{"formula": "Al2Cu(11-20) slab", "sg": "P-3m1", "case": "7.1 Å film", "xc": "DFT (LDA)", "calculated VBM–CBM gap [eV]": 0.00, "expt.": "bulk Al2Cu (Al2Cu type, I4/mcm): band gap = 0 eV (a metal, no gap)"}
{"formula": "HfNi3(0001) slab", "sg": "R-3m", "case": "12.7 Å film", "xc": "r²SCAN+rVV10", "calculated VBM–CBM gap [eV]": 0.00}
{"formula": "BiSbSTe2", "sg": "Cm", "xc": "DFT (LDA)", "calculated VBM–CBM gap [eV]": 0.16}
{"formula": "BSbO4", "sg": "I-4", "case": "(100) surface, 9.6 Å film", "xc": "DFT-PBEsol", "calculated VBM–CBM gap [eV]": 2.40}
{"formula": "BaCu(10-10) slab", "sg": "P6_3/mmc", "case": "3.9 Å film", "xc": "DFT (LDA)", "calculated VBM–CBM gap [eV]": 0.00}
{"formula": "LiCuZr4Sb6", "sg": "I-42m", "xc": "DFT-PBEsol", "calculated VBM–CBM gap [eV]": 0.00}
{"formula": "zinc-blende BP", "sg": "F-43m", "xc": "DFT-PBE", "calculated VBM–CBM gap [eV]": 1.26, "expt.": "band gap = 2.1 eV"}
{"formula": "ordered GaSe0.625S0.375", "sg": "Cm", "case": "two-dimensional crystal, 2 layers", "xc": "HSE06@PBE", "calculated VBM–CBM gap [eV]": 2.44}